Computed values

According to HSE06, the iron–chlorine complex (Fe(Ga)–Cl(O)) in monoclinic gallium(III) oxide (most stable configuration of each charge state) (remark: the supercell may bias an open shell's anisotropy; not checked against measurements) has a lowest diagonal component of the elastic dipole tensor in its principal axes, for charge state +1 and a Fermi level at the valence band edge (positive if it swells the crystal) of 10.3 eV, an intermediate principal component of the defect elastic dipole in charge state +1, Fermi energy at the valence-band maximum, positive for a defect that expands the host of 12.6 eV and a most positive principal value of the elastic dipole tensor for charge state +1, Fermi level pinned at the VBM (positive for an expansive defect) of 16.7 eV. According to HSE06, the vacancy–silver complex (V(Zn)–Ag(Zn)) in wurtzite zinc(II) oxide (P6_3mc) (charge +1, spin 1, about C1 symmetry, nucleus: O with 3 Zn at 1.97 to 1.99 Å and 1 Ag at 2.25 Å, 6.25 Å from the atom with the most spin) (remark: the ground state is unsure) has a p-projected spin magnetization within the atom's PAW sphere of -0.141 electrons. At the harmonic transition-state theory on rev-vdW-DF2 level, the reaction Co(iPr-dad)2* → Co(CH3CH(CH3)NCHCNCH(CH3)CH3)(iPr-dad)* + H* on Si-terminated CoSi2(111) precovered with 2.0 N(CH3)2 per nm² (1.49 nm² cell, iPr-dad: 1,4-diisopropyl-1,4-diazabutadiene) (remark: this method missed its lab check on clean surfaces' barriers; the barrier may be too high, as the path starts above the reactants' lowest state; any barrier to entering the layer is left out; may be too fast, as any rise to the separated fragments isn't counted) shows a log10 of the reactive uptake coefficient at 300 °C, excluding site blocking by the layer of -4.6. According to PBEsol (partly with r2SCAN force constants) + T-matrix and Boltzmann transport, a phosphorus interstitial defect (P(i)) in diamond-cubic germanium (Fd-3m) (defects of charge -1, ignoring scattering from mobile carriers) (remark: the same calculation in r2SCAN missed its lab check on dopants that give free carriers; rough, as its electronic state depends on the k-points; the host's gap nearly or wholly closes in this functional; rough, as an atom is too loosely held to be harmonic; sensitive to a small gap between the defect's levels) has a defect concentration at which κ_latt(300 K) is 10% below its defect-free value of 3.2e+18 cm⁻³ and a defect concentration at which κ_latt(300 K) is 50% below its defect-free value of 6.9e+19 cm⁻³. At the DD-PBE0 on HSE06 geometries level, the zirconium–zinc complex (Zr(In)–Zn(In)) in cubic indium(III) oxide (charge +1, spin 1/2, on the In site with 6 O at a mean 2.19 Å and the In site with 6 O at a mean 2.19 Å, about C1 symmetry, nucleus: In with 6 O at 2.15 to 2.19 Å, 2.17 Å from the atom with the most spin) shows a CQ(¹¹⁵In) of -109 MHz and an atomic spin population (Voronoi partitioning) of -0.009 electrons. At the RPBE//rev-vdW-DF2 level, Mo(C6H6) adsorbed on Mo/Si-terminated tetragonal MoSi2(110) (remark: the same calculation in rev-vdW-DF2 missed its lab check) shows an E_form (ref. Mo(s), CH4(g), H2(g)) of 7.32 eV. At the r2SCAN+rVV10 level, the anatase polymorph of TiO2 with 1 Y and 1 V incorporated substitutionally at Ti sites for every 16 formula units (space group P1, fully optimized lattice, most stable atomic arrangement found) (remark: not checked against measurements) shows a shortest cell length of 3.783 Å, a middle value of the three lattice constants of 3.797 Å, a largest of the lattice constants a, b and c of 9.717 Å, a volume per f.u. of 34.89 Å3 and a maximum displacement d_max from ideal sites of 0.63 Å. At the PBEsol on r2SCAN+rVV10 geometries level, a polar o-phase (Pca21) Hf0.5Zr0.5O2 (011) film with 8 layers of metal ions and vacuum on both sides (polar direction c, Hf/Zr/Hf/Zr plane sequence, each surface loses 1 O and gains as many NH per 37 Å² cell) (remark: not checked against measurements; it may have no barrier to the lower form; sensitive to the arrangement of H; only metastable) shows an E_vac at the face with positive polarisation charge referenced to E_vac at the face with negative polarisation charge of -1.04 eV. According to r²SCAN, a tin-for-zinc substitution (Sn(Zn)) in zinc-blende ZnS (F-43m) (q = +2) (remark: such values missed their lab check, which had only other elements) has an initial-state S 2p core-level binding-energy shift relative to the perfect crystal, averaged over 4 atoms 2.4 Å from the defect center of 1.61 eV and an initial-state Zn 2p core-level binding-energy shift relative to the perfect crystal, averaged over 11 atoms 3.9 Å from the defect center of 0.87 eV. According to r2SCAN+rVV10, the reaction Si-N + H2S → Si-SH + H-N of one molecule with one Si-N bond in non-crystalline Si2N2O (at one 1.73 Å bond picked as typical, with the attacked Si bonded to 1 O and 3 N, and the leaving N to 3 Si at angles of 108° and 111° to the bond, before the molecule comes) (remark: a learned potential made the glass) has a Bader charge on Si at the site of attack of 3.15 e and a Bader charge on the leaving N atom of -2.32 e. According to LAK with a full core hole on r2SCAN geometries, an O atom (neighbours Zn at 1.91 Å (which has 4 O), In at 2.11 Å (5 O), In at 2.14 Å (6 O), Zn at 2.26 Å (5 O)) in a-In–Ga–Zn–O with cation ratio In:Ga:Zn = 4:2:3 (pristine, quenched model 5, 1 eV broadening, energies calibrated against the measured ZnO peak) (remark: not checked against measurements; a learned potential made the glass) has a maximum cross-section σ_max of the 1st of 2 O K-edge absorption peaks of 0.92 Mb and a σ_peak (O K-edge, 2nd of 2 peaks) of 0.65 Mb. At the r²SCAN level, an O atom (bonded to 2 In and 1 Ga; 3.51 Å from the defect) at an O vacancy (charge +2; the missing O was bonded to 1 In, 1 Ga and 1 Zn; nearest metals Zn at 1.7 Å, Ga at 1.9 Å, In at 2.3 Å, Ga at 3.5 Å and Ga at 3.8 Å) in amorphous In-Ga-Zn oxide (In:Ga:Zn = 2:3:1) (remark: not checked against measurements; a learned potential made the glass; without the cell's charged background, about 0.2 eV higher per unit of positive charge; with the core hole its sign may differ) shows an O 1s binding energy shift without final-state effects, relative to the O average in the defect-free film of -0.04 eV and a change in the atom's initial-state O 1s binding energy on introducing the defect of 0.32 eV.